DFT results

Pd5Ru (Cmmm) / revTPSS / density of states N(E) averaged over approximately EF ± 0.4 eV: 1.549 states/eV per atom
HfTaSi (Ima2) / PET-MAD-S 1.6 (machine-learned potential) / bulk modulus B: 160 GPa
Pt2Rh2CuAl3 (Pmm2), 2 + 2 superlattice / MACE-MPA-0 (machine-learned potential) / VRH shear modulus G: 64.14 GPa / isotropic Young's modulus in the Voigt–Reuss–Hill (VRH) scheme: 173.2 GPa / Poisson's ratio (Hill): 0.350 / polycrystalline longitudinal elastic wave velocity vl: 5.019 km s⁻¹ / shear sound speed (polycrystalline): 2.409 km s⁻¹ / Debye temperature ΘD from the average sound velocity: 335.3 K
BaInSnH (P3m1) / DFT-HSE06 / cell volume per atom: 26.7 Å^3/atom
TaTiNb4Mo6 (Cmmm), 1 + 1 superlattice / WC (remark: doubtful: it includes the strain energy of another functional's geometry) / formation energy per atom: -0.13 eV per atom
monoclinic VCrB2 (C2/m), SL with (m, n) = (4, 4) / BEEF-vdW / density of states N(E) averaged over approximately EF ± 0.4 eV: 0.537 states/eV per atom
C15 TiCr2 / optB88-vdW / density of states N(E) averaged over approximately EF ± 0.4 eV: 0.718 states/eV per atom
AlB2-type chromium diboride / DFT (LDA) / formation energy per atom: -0.38 eV per atom [measured: formation enthalpy -30 kcal/mol (hexagonal)]